Calculated properties

Formula & System & Theory & Remark & Result \\
\hline
polycrystalline aluminum (fcc) interconnect line with a 1 nm insulating liner & aspect ratio 2, 295 K, diffuse walls, grain length = line width & PBEsol + a Boltzmann-Landauer line model & not checked against measurements; some of the line model's inputs missed their lab checks & R/L at 8 nm trench width 1510 Ω/μm; R/L at 10 nm trench width 716 Ω/μm; R/L at 15 nm trench width 203 Ω/μm; R/L at 20 nm trench width 88.0 Ω/μm; R/L at 50 nm trench width 7.89 Ω/μm; R/L at 12 nm trench width 401 Ω/μm \\
polycrystalline θ-CuAl2 interconnect line with a 1 nm nonconducting liner & trench twice as deep as wide, 295 K, diffuse walls, no grain boundaries & PBEsol + a Boltzmann-Landauer line model & not checked against measurements; some of the line model's inputs missed their lab checks & R/L at 12 nm trench width 450 Ω/μm \\
polycrystalline iridium (fcc) interconnect line with a 0.5 nm insulating liner & aspect ratio 2, 295 K, diffuse walls, grain length = line width & LAK + a Boltzmann-Landauer line model & not checked against measurements; some of the line model's inputs missed their lab checks; the functionals differ widely on the bulk resistivity & R/L at 8 nm trench width 1770 Ω/μm; R/L at 10 nm trench width 932 Ω/μm; R/L at 15 nm trench width 308 Ω/μm; R/L at 20 nm trench width 147 Ω/μm; R/L at 50 nm trench width 16.6 Ω/μm \\
polycrystalline fluorite CoSi2 interconnect line with a 0.5 nm nonconducting liner & aspect ratio 2, 295 K, diffuse walls, grain length = line width & LAK + a Boltzmann-Landauer line model & not checked against measurements; some of the line model's inputs missed their lab checks; the grain boundaries' resistance may not be converged; a grain boundary is taken without spin, though a magnetic state lies lower; the grain boundaries' resistance may depend on the cell & R/L at 8 nm trench width 5070 Ω/μm; R/L at 10 nm trench width 2560 Ω/μm; R/L at 15 nm trench width 787 Ω/μm; R/L at 20 nm trench width 354 Ω/μm; R/L at 50 nm trench width 33.8 Ω/μm \\
a polycrystalline CsCl-type RhAl interconnect line with a 2 nm nonconducting liner & trench twice as deep as wide, 295 K, diffuse walls, grains as long as the conductor is wide & LAK + a Boltzmann-Landauer line model & not checked against measurements; some of the line model's inputs missed their lab checks; the grain boundaries' resistance may not be converged & R/L at 10 nm trench width 9280 Ω/μm; R/L at 15 nm trench width 1880 Ω/μm; R/L at 20 nm trench width 686 Ω/μm; R/L at 50 nm trench width 39.4 Ω/μm \\
polycrystalline silver (fcc) interconnect line with a 1 nm insulating liner & aspect ratio 2, 295 K, diffuse walls, grain length = line width & LAK + a Boltzmann-Landauer line model & not checked against measurements; some of the line model's inputs missed their lab checks; the grain boundaries' resistance may not be converged; the grain boundaries' resistance may depend on the cell & R/L at 8 nm trench width 1650 Ω/μm; R/L at 10 nm trench width 777 Ω/μm; R/L at 15 nm trench width 217 Ω/μm; R/L at 20 nm trench width 92.9 Ω/μm; R/L at 50 nm trench width 7.79 Ω/μm; R/L at 12 nm trench width 433 Ω/μm \\
polycrystalline bcc W interconnect line with a 2 nm nonconducting liner & aspect ratio 2, 295 K, diffuse walls, grain length = line width & PBEsol + a Boltzmann-Landauer line model & not checked against measurements; some of the line model's inputs missed their lab checks & R/L at 10 nm trench width 3410 Ω/μm; R/L at 15 nm trench width 735 Ω/μm; R/L at 20 nm trench width 282 Ω/μm; R/L at 50 nm trench width 20.5 Ω/μm \\
polycrystalline copper (fcc) interconnect line with a 1 nm insulating liner & trench twice as deep as wide, 295 K, diffuse walls, grain length three times the conductor's width & r2SCAN + a Boltzmann-Landauer line model & not checked against measurements; some of the line model's inputs missed their lab checks; the grain boundaries' resistance may not be converged; the grain boundaries' resistance may depend on the cell & R/L at 12 nm trench width 296 Ω/μm \\